We ran LAK on r²SCAN geometries on an O atom (bonded to 1 In, 1 Ga and 2 Zn; 3.01 Å from the defect) at interstitial H (charge -1; as H on metal; nearest metals Zn at 1.7 Å, Zn at 1.9 Å, Zn at 2.1 Å, Ga at 2.7 Å and Zn at 2.7 Å) in reduced-density amorphous InGaZnO$_{4}$ (ρ = 5.53 g cm⁻³) (remark: such values missed their lab check; a learned potential made the glass; usually not the lowest form at this charge) and found that its ¹⁷O QCC (C_Q) is 3.16 MHz.